First-principles data

According to HSE06, a (010) slab of monoclinic Ge2STe (Cm, no. 8) (thickness t = 8.0 Å) has a computed band gap of 1.21 eV.
At the PBE+D3(BJ) level, tetragonal Fe2SSe (P4mm, no. 99) (remark: doubtful) shows a volume of 16.5 Å³/atom.
At the PBEsol level, oxygen replacing nitrogen (next to 2 In and 4 Sc) in monoclinic Sc4InN5 (C2/m, no. 12) (1 in every 15 substituted) (remark: doubtful: it includes the strain energy of another functional's geometry) shows a substitution energy of -2.79 eV.
At the r2SCAN level, a (110) slab of orthorhombic NbW (Cmme, no. 67) (thickness t = 9.2 Å) shows a computed band gap of 0.00 eV.
According to r2SCAN, F substituting for O in Li3OCl (Pm-3m) (1 in 8) has a substitution energy of 2.36 eV.
At the PBEsol level, orthorhombic Ni2PtPd3Si3 (Amm2, no. 38) shows a density of states within about 0.4 eV of the Fermi level of 0.258 states/eV per atom and an energy of mixing from PtPdSi and NiPdSi in the Amm2 structure of 24.66 meV/atom.
At the r2SCAN level, monoclinic Al5InP3As3 (Cm, no. 8) shows a computed band gap of 1.79 eV.
At the r²SCAN+SOC level, a (100) slab of tetragonal TiWO4 (I-4m2, no. 119) (thickness t = 7.8 Å) shows a density of states within about 0.2 eV of the Fermi level of 0.148 states/eV per atom.
At the PBE level, NbW2CrP2 (P4mm) (remark: without LO-TO splitting) shows a top optical phonon of 360 cm-1.
At the PBE level, a (010) slab of orthorhombic TiVO4 (Cmmm, no. 65) (thickness t = 13.2 Å) shows a density of states within about 0.2 eV of the Fermi level of 0.371 states/eV per atom, a spin polarisation near the Fermi level of 99.99 % and a largest spin moment on one atom of 1.073 μB.
At the PBE level, a (001) slab of tetragonal In2WO6 (P42/mnm, no. 136) (thickness t = 19.3 Å) shows an electron affinity of 3.46 eV.
According to PBEsol, a slab cut parallel to the (0001) plane of AgMg3 (roughly 12 angstroms thick) has a work function of 3.95 eV.